Calculations on a Cl atom (in BCl; bonded to B) of the adsorbed product of the step O-H* + O-BCl2* → (O)2BCl* + HCl (earlier: BCl3 binds at O-H and loses Cl as HCl) on amorphous InGaZnO$_4$ with 6.9 OH groups/nm² (coverage 0.86 × 10¹⁴ cm⁻²) with PBEsol ΔSCF on r²SCAN+rVV10 geometries (remark: not checked against measurements; one small patch, and a learned potential made the glass; the surface is metastable, as it has a lower form; the product may have lower forms) yield a Cl 2p3/2 binding energy shift relative to Cl bonded to B in gas-phase BCl$_3$ of -2.87 eV.
Calculations on the band of the O-H stretch of weakly hydrogen-bonded OH bonded to Si (the lower in wavenumber of 2 such; one mode per cell) at the reacting site before the step O-H* + HfCp(NMe2)3 → O-Hf(NMe2)3* + CpH on α-cristobalite SiO2(101) with 4.9 single silanols per nm² (1.6 nm² cell) with GGA-PBEsol (remark: not checked against measurements; rough, from few k-points) yield an infrared intensity per cell, sum of the two in-plane polarizations of 540 km/mol.
Calculations on N$_2$ adsorbed on the Ir(111) surface precovered with 7.8 × 10^14 Cl atoms/cm² (1.03 nm² surface supercell) with RPBE//rev-vdW-DF2 (remark: the same calculation in rev-vdW-DF2 missed its lab check on clean surfaces; the layer rearranges into a higher form than its reference, and a lower one may exist; the search may have missed a lower arrangement of the layer) yield an energy of adsorption (negative = exothermic) of 0.43 eV and a change in adsorbate binding energy from the clean surface (positive = weakened, negative = strengthened) of 0.60 eV.
Calculations on aqueous HF cleavage of the Si-O bond of Si(CH$_3$)$_2$-O in the ring cluster Si(CH$_3$)$_2$O(SiH$_2$O)$_3$ (model of a low-k organosilicate dielectric) (extra explicit waters: 3, etchant: 1 M, mechanism: associative) with ωB97M-V/C-PCM//B3LYP-D4 (remark: this method missed its lab check) yield a ΔG(separated reactants → reactant complex) at 25 °C of 39.8 kJ/mol, a ΔG(separated reactants → intermediate adduct) at 25 °C of 108.5 kJ/mol and a ΔG of the product complex vs. separated reactants (25 °C) of 26.9 kJ/mol.
Calculations on interstitial phosphorus diffusion in rhodium silicide (space group Pnma, No. 62) (in its stable configuration P displaces Si and occupies its site, along [010], where diffusion is fastest) with r²SCAN + harmonic transition-state theory (remark: not checked against measurements; the lowest interstitial has a host atom off its site, which may take a high barrier to reach; in the undisturbed crystal it would dissolve less, bind to vacancies more strongly and perhaps move faster; one saddle of the network is mostly a move of host atoms, with an assumed prefactor; one hop wasn't confirmed by a DFT saddle, so a barrier may be higher; most of the impurity would be trapped at vacancies, so a measured diffusivity would be lower; reaching this path from the most stable site may cost more) yield a common logarithm of the diffusion constant in m² s⁻¹ at 100 °C of -21.1, a common logarithm of the diffusion constant in m² s⁻¹ at 400 °C of -15.1, a common logarithm of the diffusion constant in m² s⁻¹ at 800 °C of -12.3, a diffusion E$_a$ (local Arrhenius slope, 400 °C) of 1.00 eV and a base-10 logarithm of the Arrhenius prefactor for diffusion in m²/s at 400 °C of -7.6.
With ωB97M-V/SMD//B3LYP-D4, we obtain for the aqueous oxidation of the Si-Si bond of SiH(SiH$_3$)F-SiH$_3$ (a silicon cluster model) by H$_2$O$_2$ with F⁻ (extra explicit H2O: 3, etchant: 1 M and preassociated, oxidation: multistep) (remark: this method missed its lab check) a gas-phase electronic contribution to ΔG‡ at 25 °C of 53.9 kJ/mol, a continuum solvation component of the Gibbs free energy barrier at 25 °C of 10.1 kJ/mol, a ZPE correction to the activation free energy at 25 °C of -12.1 kJ/mol, a ΔH$_{therm}$ contribution to ΔG‡(25 °C) of -1.4 kJ/mol and an entropy correction (-TΔS) to the Gibbs activation energy at 25 °C of 2.7 kJ/mol.
With RPBE on r²SCAN geometries, we obtain for the recoil ejection of F from the surface of GaN (0001) bearing three F atoms for each four Ga atoms of the top layer (momentum imparted along the outward normal to F lying 0.50 Å below the uppermost atom and held to the surface by 2 F-Ga bonds, 1.05 nm² surface cell at 0 K) (remark: not checked against measurements) a ΔE for removal of neutral F to infinity (all atoms frozen) of 5.40 eV.
With PBEsol ΔSCF on r²SCAN+rVV10 geometries, we obtain for a C atom (bonded to 3 H and N; one of 6 alike) of intact adsorbed Al(NMe2)3 on clean Rh(111) surface (coverage 1.01 × 10¹⁴ cm⁻²) (remark: its lab check passed, but had no case like this) a C 1s binding energy (referenced to the Fermi level, calibrated to one measured line) of 285.25 eV.
Calculations on the Pt(110)/P21/c-ZrO$_2$(001)/Pt(110) heterostructure in short circuit (8 cation planes thick, polar-phase lattice imposed, twofold axis a aligned with the polar phase's long axis, fcc platinum strained to the film, atomically sharp single-domain model) with r²SCAN+rVV10 (remark: not checked against measurements; the electrode is strained by up to 5.3%; an electrode reconstructed) yield a normal component of the zero-field polarization for the geometry of the film's central layers, measured from centrosymmetric cubic fluorite of 0.7 μC/cm², a D at the film center of 1.2 μC/cm² and an out-of-plane strain at the film center relative to bulk with the same in-plane lattice parameters of 0.5 %.
With optB88-vdW//rev-vdW-DF2, we obtain for SiH2I adsorbed on Si-terminated CoSi2(111) precovered with 2.7 Me-amd per nm² (1.49 nm² cell, Me-amd: N,N'-dimethylacetamidinate) (remark: the same calculation in rev-vdW-DF2 missed its lab check on clean surfaces; an adsorbed state may be short-lived; the layer has a lower arrangement that the search missed) a reaction energy to form it from the gases SiH$_4$, HI and H$_2$ of -2.11 eV.
With transition-state theory with Eckart tunneling on PBE0-D3(BJ)//ωB97X-D3(BJ), we obtain for the protolytic elimination of HCl from Ti(CH$_3$O)$_2$Cl$_2$ + CH$_3$OH to form Ti(CH$_3$O)$_3$Cl in the gas phase (remark: the same calculation in ωB97M-V missed its lab check on rates) a log10 of the high-pressure-limit rate constant (cm³ molecule⁻¹ s⁻¹) at 100 °C of -15.8, a log10 of the high-pressure-limit rate constant (cm³ molecule⁻¹ s⁻¹) at 200 °C of -15.5, a log10 of the high-pressure-limit rate constant (cm³ molecule⁻¹ s⁻¹) at 300 °C of -15.3 and a log10 of the high-pressure-limit rate constant (cm³ molecule⁻¹ s⁻¹) at 400 °C of -15.2.
With r²SCAN, we obtain for P substituting for Ru at the Σ9 (221)[1$\bar{1}$0] symmetric tilt grain boundary in CsCl-type RuAl (0.80 nm² per solute atom) (remark: not checked against measurements) an E$_{seg}$,min (from a substitutional site in bulk RuAl, negative if bound) of -1.88 eV.
Calculations on an O atom (bonded to 2 Ga and 2 Zn; 2.84 Å from the defect) at an O vacancy (charge 0; the missing O was bonded to 3 Ga; nearest metals Ga at 1.5 Å, Ga at 1.9 Å, Ga at 2.2 Å, Ga at 3.1 Å and Zn at 3.4 Å) in amorphous Ga-Zn mixed oxide with a molar Ga-to-Zn ratio of 2:1 with r²SCAN (remark: not checked against measurements; a learned potential made the glass; includes a lasting rearrangement of the glass; with the core hole its sign may differ) yield an initial-state ΔBE(O 1s) vs. the O mean in the defect-free film of 1.00 eV and an initial-state O 1s core-level shift (CLS) from the same atom's binding energy in the pristine structure of 0.04 eV.
Calculations on a regular Si-Si bond with added H and NH2 near the interface of nitrided SiO2 on Si(001) (Si side of interface 1, d = 1.2 Å) with r²SCAN (remark: one site in one model; a lower structure may be missing; not checked against measurements) yield a binding energy (positive if bound) relative to a free H atom and a free NH2 radical (charge 0 before and after) of 4.79 eV, a binding energy (positive if bound) relative to a free H atom and a free NH2 radical (Fermi level at the VBM of Si) of 4.79 eV, a binding energy (positive if bound) relative to a free H atom and a free NH2 radical (Fermi level at mid-gap of Si) of 4.79 eV and a binding energy (positive if bound) relative to a free H atom and a free NH2 radical (Fermi level at the CBM of Si) of 4.79 eV.
With PBEsol on r²SCAN geometries, we obtain for an additional silver atom in the amorphous Si$_4$O$_5$N$_2$ matrix (defect charge 0, ensemble average over cells) (remark: not checked against measurements; a learned potential made the glass; charge or spin leaves the guest in some cells) an E$_m$ (10 Å, from lowest-energy site) of 1.81 eV.
Calculations on Re_2 on bare β-Mo$_2$N-type tetragonal W$_2$N(001) (most stable isomer identified, with any surface reaction) with r²SCAN+rVV10 (remark: this method missed its lab check; it reacts with the surface, and a lower structure may well be missing; the slab's magnetism may be an artefact; the surface is metastable, as it has a lower form) yield a cluster binding energy per atom vs. separated adatoms on the surface (positive = bound) of 0.05 eV, an energy per metal atom referenced to the bulk phase of the metal of 0.53 eV and a mean adsorption energy per atom relative to free atoms (positive = exothermic) of 7.43 eV.
Calculations on an O atom (bonded to 4 Zn; 3.68 Å from the defect) at an O vacancy holding two H (charge +2; as one H on metal and a hydroxyl; the missing O was bonded to 3 In and 1 Zn; nearest metals Zn at 1.9 Å, In at 2.1 Å, In at 2.2 Å, Ga at 3.7 Å and In at 3.8 Å) in amorphous multicomponent oxide with In, Ga and Zn cations in a mole ratio of 2:1:2 with LAK on r²SCAN geometries (remark: such values missed their lab check; a learned potential made the glass) yield a ¹⁷O quadrupolar coupling constant C_Q of -1.58 MHz.
Calculations on the reaction cyclo[CH$_2$CH$_2$CH$_2$CH$_2$CH]* → cyclo[CH$_2$CH$_2$CH$_2$CHCH]* + H* on Al/Cu-terminated η2-CuAl(001) (axes b < c < a) with rev-vdW-DF2 (remark: not checked against measurements) yield a ΔE$_{rxn}$ (species adsorbed separately) of 0.16 eV.
Calculations on SiBr$_3$N(CH$_3$)$_2$(ads) → N(CH$_3$)$_2$(ads) + SiBr$_3$(ads) on Mo/Si-terminated t-MoSi$_2$(110) with rev-vdW-DF2 (remark: not checked against measurements; an adsorbate has partly split) yield a ΔE$_{rxn}$ (species adsorbed separately) of -0.19 eV.
With HSE06 on r²SCAN geometries, we obtain for a Zn atom (bonded to 4 O; 2.86 Å from the defect) at interstitial H (charge +1; as a hydroxyl; nearest metals Zn at 2.4 Å, Zn at 2.5 Å, Zn at 2.6 Å, Zn at 2.8 Å and Zn at 2.8 Å) in amorphous Ga-Zn mixed oxide with a molar Ga-to-Zn ratio of 1:5 (remark: such values missed their lab check; a learned potential made the glass) a ⁶⁷Zn NQCC (C_Q) of 8.9 MHz.
With r²SCAN, we obtain for an O atom (bonded to 3 In and 1 Ga; to 2 In and 2 Ga without the defect; 2.39 Å from the defect) at an O vacancy with one H 2.9 Å away (charge -1; as H on metal; the missing O was bonded to 2 In and 2 Ga; the metals nearest to the vacant site are Zn at 0.9 Å, In at 2.2 Å, In at 2.4 Å, Ga at 2.6 Å and Zn at 3.4 Å) in amorphous multicomponent oxide with In, Ga and Zn cations in a mole ratio of 2:3:1 (remark: such values missed their lab check; a learned potential made the glass; metals trap two of the electrons, and in HSE06 such forms are almost never as stable as charge +1) a ¹⁷O quadrupolar coupling constant C_Q of -1.91 MHz and an electric field gradient asymmetry parameter of 0.79.
Calculations on the TaSi$_2$(10$\bar{1}$2) surface reaction Si$_2$H$_6$* → SiH$_3$SiH$_2$* + H* (Si-terminated slab, 11.8 at./nm² of preadsorbed Si) (1.53 nm² surface supercell) with RPBE//rev-vdW-DF2 yield a reverse barrier height, E$_b$,rev, from products at infinite separation on the surface of 2.03 eV and a transition-state energy relative to the gas-phase reactant of 1.01 eV.
With CCSD(T)//ωB97X-D3(BJ), we obtain for the vapor-phase ligand metathesis of TiH$_3$I with SiH$_4$ giving TiH$_4$ and SiH$_3$I (remark: not checked against measurements; the saddle lies below the separated products; its basis overbinds saddles with such heavy atoms, so the barrier is probably too low) a singlet TS enthalpy relative to isolated reactants (T = 298 K) of 71.3 kJ/mol.
Calculations on the transition state of the gas-phase abstraction Sc(acac)3 + OH → Sc(CH3C(O)CHC(CH2)O)(acac)2 + H2O (doublet path; acac: acetylacetonate) with ωB97X-D3(BJ) yield a distance between the C and H atoms of the bond being broken of 1.22 Å, a Mayer bond order (MBO) of the C–H bond being broken of 0.67, a r(O–H) for the bond being formed of 1.32 Å and an O–H Mayer bond order (forming bond) of 0.36.
Calculations on the gas-phase ligand exchange Sn(CH3)4 + GeH4 → SnH(CH3)3 + GeH3CH3 with ωB97X-D3(BJ) yield a distance between the Sn and C atoms of the reacting bond in the first reactant of 2.14 Å, a first-reactant Mayer bond order for the Sn–C bond that undergoes reaction of 1.02, a Hirshfeld partial charge on the Sn atom of the first reactant of 0.52 e, a separation between the Ge and H atoms of the second reactant's reacting bond of 1.53 Å, a MBO(Ge–H) for the reacting bond in the second reactant of 0.96 and a Hirshfeld partial charge on the Ge atom of the second reactant of 0.24 e.
With r²SCAN+rVV10, we obtain for the reaction As-As + H2 → As-H + H-As of one molecule with one As-As bond in amorphous phase of As$_2$Se$_3$ (at one 2.54 Å bond picked as typical, with the attacked As bonded to 2 Se and 1 As, and the leaving As to 2 Se and 1 As at angles of 86° and 96° to the bond, in the product) (remark: a learned potential made the glass) a net charge on the attacked As by Bader partitioning of 0.59 e, a Bader effective charge of the departing As atom of 0.58 e, a net Bader charge on the reacting molecule's attacking H of -0.24 e and a Bader charge q(H) of the transferred atom of -0.21 e.
With r²SCAN + one-dimensional multiphonon theory with HSE06 coupling, we obtain for a nitrogen dopant on an oxygen site (N$_\text{O}$) in alpha-alumina (space group R$\bar{3}$c, No. 167) (total spin moment of 1 μB in the 0 charge state and 0 μB in the -1 charge state) (remark: from an extrapolated curve; other routes probably dominate; such values missed their lab check badly, and real capture can be far faster) a hole capture cross section by direct multiphonon emission at 300 K for the defect in charge state -1 of 2.7e-16 cm².
Calculations on the etch step (*N)2(*NH)SiCl + HF(g) → (*N)(*NH)SiClF + *NH (HF breaking the Si-N back bond (to *N)) on β-Si3N4(0001) with 6.0 Cl and 6.0 NH per nm² (1.50 nm² cell) with transition-state theory on RPBE//r²SCAN+rVV10 (remark: r2SCAN+rVV10 missed its lab check on barriers; a higher saddle may lie on the way) yield a log₁₀[r(1 Torr, 25 °C)/s⁻¹] for reaction from the gas phase (r per free site) of -33.3, a log₁₀[r(1 Torr, 250 °C)/s⁻¹] for reaction from the gas phase (r per free site) of -18.0 and a log₁₀[r(1 Torr, 600 °C)/s⁻¹] for reaction from the gas phase (r per free site) of -9.9.
Calculations on a tungsten dopant on a gallium site (W$_\text{Ga}$) in gallium arsenide (total spin moment of 2 μB in the +1 charge state and 1 μB in the 0 charge state) with DD-r²SCAN (remark: the spin is unsure; such values missed their lab check) yield a lattice relaxation energy in charge state +1, starting from the relaxed structure of charge state 0 of 0.07 eV, a Huang–Rhys factor S for relaxation in charge state +1 from the geometry of charge state 0 of 3.2, an effective phonon energy ħΩ in charge state +1, along the +1/0 configuration coordinate of 20 meV, a lattice relaxation energy in charge state 0, starting from the relaxed structure of charge state +1 of 0.07 eV, a Huang–Rhys factor S for relaxation in charge state 0 from the geometry of charge state +1 of 3.2 and an effective phonon energy ħΩ in charge state 0, along the +1/0 configuration coordinate of 20 meV.
Calculations on a C atom (bonded to 3 H and C; C-C 1.52 Å) of intact adsorbed SiH3(NiPr2) on clean AlN(10$\bar{1}$0) surface (coverage 1.08 × 10¹⁴ cm⁻²) with HSE06 ΔSCF on r²SCAN+rVV10 geometries (remark: not checked against measurements; at best metastable, as a reacted form is lower) yield a ΔBE(C 1s) vs. C bonded to 3 H and C in SiH$_3$(NiPr$_2$)(g) of -0.21 eV.
With r²SCAN, we obtain for N on O's site next to N on O's site in rutile GeO2 (space group P42/mnm) (in its lowest form at each charge) (remark: not checked against measurements) an algebraically smallest eigenvalue of P$_{ij}$, the elastic dipole tensor, in the +2 charge state with E$_F$ at the valence-band edge (positive if the crystal expands) of 12.3 eV, an intermediate principal value of the force dipole tensor (elastic dipole, positive for dilation of the crystal) in the +2 charge state, E$_F$ at the valence band top of 16.5 eV and a maximum eigenvalue of the elastic dipole tensor P$_{ij}$ for q = +2 and E$_F$ = E$_{VBM}$ (positive = expansive) of 26.4 eV.
Calculations on a zero-bias MIM junction of FE Hf$_{0.5}$Zr$_{0.5}$O$_2$(001) (Pca2_1) with Mo(110) on both sides (8 cation planes thick, ordered alloy, bcc Mo strained to fit the film, abrupt single-domain model, polarization counted from cubic fluorite, with Sr in place of all the outermost cations and 1 O removed for each outermost cation at its top interface, polarized away from the top interface) with PBEsol on r²SCAN+rVV10 geometries (remark: not checked against measurements) yield a normal component of the electric field within the film (negative if directed against the polarisation) of -3.9 MV/cm.